Formula	Case	Theory	Remark	Result
amorphous H₁₂Si₁₀₈ (a-Si:H, 10 at.% H)	reaction Si-H + HBr → Si-Br + H2 of one molecule with one Si-H bond, at one 1.49 Å bond picked for a low transition state, with the attacked Si bonded to H at 1.49, Si at 2.32, Si at 2.32 and Si at 2.35 Å, and the leaving H to 1 Si	transition-state theory on r²SCAN+rVV10	not checked against measurements; a learned potential made the glass; other bonds change too; some cells of the glass have a lower form; the highest of 3 saddles; a higher saddle may lie on the way; no tunnelling or back reaction	log10 of the rate per bond in s⁻¹ (in equilibrium with the gas at 1 bar, 400 °C) 4.7; log10 of the rate per bond in s⁻¹ (in equilibrium with the gas at 1 bar, 900 °C) 5.1
amorphous GeSe2	reaction Se-Se + CH3OH → Se-OCH3 + H-Se of one molecule with one Se-Se bond, at one 2.34 Å bond picked as typical, with the attacked Se bonded to 1 Se and 1 Ge, and the leaving Se to 1 Se and 1 Ge at an angle of 98° to the bond	transition-state theory on r²SCAN+rVV10	not checked against measurements; a learned potential made the glass; other bonds change too; counted from a lower form of the glass; no tunnelling or back reaction	log10 of the rate per bond in s⁻¹ (in equilibrium with the gas at 1 bar, 400 °C) -8.5; log10 of the rate per bond in s⁻¹ (in equilibrium with the gas at 1 bar, 900 °C) -2.9
amorphous LaAlO3	reaction Al-O + CH3OH → Al-OCH3 + H-O of one molecule with one Al-O bond, at one 1.81 Å bond picked as typical, with the attacked Al bonded to 4 O, and the leaving O to 2 Al and 2 La at angles of 94°, 97° and 158° to the bond	transition-state theory on r²SCAN+rVV10	not checked against measurements; a learned potential made the glass; other bonds change too; may be several orders of magnitude too high; the search is unsure in glasses with a metal; rough, as the saddle's unstable mode wasn't resolved; the attacked bond doesn't fully break; no tunnelling or back reaction	log10 of the rate per bond in s⁻¹ (in equilibrium with the gas at 1 bar, 25 °C) -48.0
GeSe (amorphous)	reaction Ge-Se + H2O → Ge-OH + H-Se of one molecule with one Ge-Se bond, at one 2.37 Å bond picked as typical, with the attacked Ge bonded to 2 Se and 2 Ge, and the leaving Se to 2 Ge at an angle of 107° to the bond	transition-state theory on r²SCAN+rVV10	not checked against measurements; a learned potential made the glass; other bonds change too; the highest of 2 saddles; no tunnelling or back reaction	log10 of the rate per bond in s⁻¹ (in equilibrium with the gas at 1 bar, 400 °C) -6.7; log10 of the rate per bond in s⁻¹ (in equilibrium with the gas at 1 bar, 900 °C) -1.9